Calculated properties

crystal & system & functional & remark & result \\
\hline
aqueous-phase Si–N bond breaking by H3PO4 in silicon nitride modeled by the Si(NH2)2(OH)-NHSiH3 cluster & associative pathway, second alternative to the lowest one located, 2 additional explicit waters, etchant concentration 1 mol/L & LC-ωPBE-D3(BJ)/SMD//B3LYP-D4 & this method missed its lab check; rough, as a constrained structure stands in for a saddle; ωB97M-V's Si-N barriers are far below those from measured etch rates & Gibbs energy barrier at 25 °C (largest rise from the reactants or any minimum reached first) 57.2 kJ/mol \\
aqueous-phase Si–N bond breaking by HF in silicon nitride modeled by the Si(NH2)2(OH)-NHSiH3 cluster & with 1 more explicit water and 1 M etchant, adduct-forming associative path & ωB97M-V/C-PCM//B3LYP-D4 & this method missed its lab check; probably overstates the barrier, as another protonated group would leave first; ωB97M-V's Si-N barriers are far below those from measured etch rates & Gibbs energy barrier at 25 °C (largest rise from the reactants or any minimum reached first) 78.4 kJ/mol; log10 of the Eyring rate per bond in s⁻¹ (25 °C, 1 mol/L of etchant) -0.9 \\
Y–O bond cleavage in YF2(H2O)-OY(OH)2(H2O) (a cluster model of Y2O3) by HCl in aqueous solution & 3 more waters included explicitly, 1 mol dm⁻³ etchant with its components already associated, metal first takes up the new ligand & ωB97M-V/SMD//B3LYP-D4 & this method missed its lab check; the metal has fewer neighbors than in many solids, so may react far more easily than its film; the metal may hold too few waters; ωB97M-V's barriers on metals are below measured ones; forms with a further bridge, which can be much lower, were left out & Gibbs energy barrier at 25 °C (largest rise from the reactants or any minimum reached first) 45.8 kJ/mol; log10 of the Eyring rate per bond in s⁻¹ (25 °C, 1 mol/L of preassociated etchant) 4.8 \\
H3PO4-assisted hydrolysis of the Si–N bond in the silicon nitride cluster model Si(NH2)2F-NHSiH3 in aqueous solution & plus 3 explicit H2O, etchant conc. 1 M, proceeding associatively on a path other than the lowest found & LC-ωPBE-D3(BJ)/SMD//B3LYP-D4 & this method missed its lab check; ωB97M-V's Si-N barriers are far below those from measured etch rates & Gibbs energy barrier at 25 °C (largest rise from the reactants or any minimum reached first) 66.5 kJ/mol \\
the aqueous cleavage of the Si-N bond of SiF3-N(SiH3)2 (a cluster model of silicon nitride) by HF2⁻ & 4 further explicit waters, etchant at 1 mol/L, an alternative to the lowest path found, associative path & LC-ωPBE-D3(BJ)/SMD//B3LYP-D4 & this method missed its lab check; ωB97M-V's Si-N barriers are far below those from measured etch rates & Gibbs energy barrier at 25 °C (largest rise from the reactants or any minimum reached first) 36.7 kJ/mol \\
aqueous Si-C bond breaking by two HF etchant molecules in the Si(OSiH3)(OH)2-CH3 cluster model of low-k carbon-doped oxide & 3 additional explicit water molecules, 1 M preassociated etchant, alternative associative pathway, not the lowest path found & r2SCAN-D4/SMD//B3LYP-D4 & this method missed its lab check & Gibbs energy barrier at 25 °C (largest rise from the reactants or any minimum reached first) 152.1 kJ/mol \\
the aqueous cleavage of the Si-O bond of SiF3-OGa(OH)2(H2O) (a cluster model of a silicate of Ga) by acid hydrolysis with H3O⁺ & 3 further explicit waters, etchant at 1 mol/L, associative path & LC-ωPBE-D3(BJ)/SMD//B3LYP-D4 & this method missed its lab check; the metal has fewer neighbors than in many solids, so may react far more easily than its film; the metal may hold too few waters; forms with a further bridge, which can be much lower, were left out & Gibbs energy barrier at 25 °C (largest rise from the reactants or any minimum reached first) 40.6 kJ/mol; log10 of the Eyring rate per bond in s⁻¹ (25 °C, 1 mol/L of etchant) 5.7 \\
Sn–O bond cleavage in Sn(OH)F2-OSn(OH)3 (a cluster model of SnO2) by HF in aqueous solution & 3 additional explicit water molecules, 1 M etchant, pathway in which the metal first binds the incoming group & PBE0-D3(BJ)/SMD//B3LYP-D4 & this method missed its lab check; the metal has fewer neighbors than in many solids, so may react far more easily than its film; the metal may hold too few waters; ωB97M-V's barriers on metals are below measured ones; forms with a further bridge, which can be much lower, were left out & Gibbs energy barrier at 25 °C (largest rise from the reactants or any minimum reached first) 59.5 kJ/mol; log10 of the Eyring rate per bond in s⁻¹ (25 °C, 1 mol/L of etchant) 2.4 \\
Si–N bond-breaking reaction of Si(NH2)2(OH)-N(SiH3)2 (a cluster representing silicon nitride) with F⁻ and NH4⁺ in water & microsolvated by 3 additional H2O, c(preassociated etchant) = 1 mol/L, associative path & r2SCAN-D4/SMD//B3LYP-D4 & this method missed its lab check; probably overstates the barrier, as another protonated group would leave first; ωB97M-V's Si-N barriers are far below those from measured etch rates & Gibbs energy barrier at 25 °C (largest rise from the reactants or any minimum reached first) 64.5 kJ/mol; log10 of the Eyring rate per bond in s⁻¹ (25 °C, 1 mol/L of preassociated etchant) 1.5 \\
Si–Sn oxidation by H2O2(aq) in SiGeSn modeled as the SiH3-SnH3 cluster & concerted oxidation pathway, an alternative to the lowest one located, 3 additional explicit waters, etchant concentration 1 mol/L & DLPNO-CCSD(T)/CBS//B3LYP-D4 plus ωB97M-V/SMD solvation & this method missed its lab check & Gibbs energy barrier at 25 °C (largest rise from the reactants or any minimum reached first) 132.7 kJ/mol \\
aqueous-phase Si–N bond breaking by HF in silicon nitride modeled by the Si(OH)3-NH2 cluster & no added explicit water, 1 mol L⁻¹ etchant, associative reaction path & LC-ωPBE-D3(BJ)/SMD//B3LYP-D4 & this method missed its lab check; ωB97M-V's Si-N barriers are far below those from measured etch rates & Gibbs energy barrier at 25 °C (largest rise from the reactants or any minimum reached first) 26.2 kJ/mol; log10 of the Eyring rate per bond in s⁻¹ (25 °C, 1 mol/L of etchant) 8.2 \\
Si-C bond of Si(OH)3-C6H5 cleaved by water in aqueous solution (a cluster model of an as-made or plasma-treated low-k film) & direct reaction in pure water with no adduct, 3 more waters included explicitly, alternative to the lowest route found & LC-ωPBE-D3(BJ)/SMD//B3LYP-D4 & this method missed its lab check & Gibbs energy barrier at 25 °C (largest rise from the reactants or any minimum reached first) 169.7 kJ/mol \\
Si-O bond breaking by acid hydrolysis (H3O⁺, aqueous) in the Si(OSiH3)(OH)2-OSiH3 cluster model of SiO2 & with 2 extra explicit water molecules and 1 M etchant, via an associative route & ωB97M-V/SMD//B3LYP-D4 & this method missed its lab check; probably too high, as the hydronium must stay beside the bond & Gibbs energy barrier at 25 °C (largest rise from the reactants or any minimum reached first) 82.8 kJ/mol; log10 of the Eyring rate per bond in s⁻¹ (25 °C, 1 mol/L of etchant) -1.7; log10 of the second-order Eyring rate constant per bond in L mol⁻¹ s⁻¹ (25 °C, dilute limit) -1.7 \\
Si-Ge bond breaking by acid hydrolysis (H3O⁺, aqueous) in the SiH(GeH3)(OH)-GeH3 cluster model of SiGe & with 3 extra water molecules treated explicitly, 1 mol L⁻¹ etchant, direct pathway involving no adduct & PBE0-D3(BJ)/SMD//B3LYP-D4 & this method missed its lab check; probably too high, as the hydronium must stay beside the bond; ωB97M-V's barriers for Ge and SiGe are far above those from measured etch rates & Gibbs energy barrier at 25 °C (largest rise from the reactants or any minimum reached first) 135.6 kJ/mol; log10 of the Eyring rate per bond in s⁻¹ (25 °C, 1 mol/L of etchant) -11.0 \\
the aqueous cleavage of the Ge-O bond of Ge(GeH3)(OH)2-OGeH3 (a cluster model of germanium's native oxide) by HF with H3O⁺ & 3 further explicit waters, etchant at 1 mol/L, its parts already together, associative path & r2SCAN-D4/SMD//B3LYP-D4 & this method missed its lab check & Gibbs energy barrier at 25 °C (largest rise from the reactants or any minimum reached first) 27.7 kJ/mol; log10 of the Eyring rate per bond in s⁻¹ (25 °C, 1 mol/L of preassociated etchant) 7.9 \\
the aqueous cleavage of the Sc-O bond of Sc(OH)F(H2O)-OSc(OH)2(H2O) (a cluster model of Sc2O3) by F⁻ & 3 further explicit waters, etchant at 1 mol/L, a path on which the metal first binds the new group & ωB97M-V/SMD//B3LYP-D4 & this method missed its lab check; the metal has fewer neighbors than in many solids, so may react far more easily than its film; the metal may hold too few waters; ωB97M-V's barriers on metals are below measured ones; forms with a further bridge, which can be much lower, were left out & Gibbs energy barrier at 25 °C (largest rise from the reactants or any minimum reached first) 41.4 kJ/mol; log10 of the Eyring rate per bond in s⁻¹ (25 °C, 1 mol/L of etchant) 5.5 \\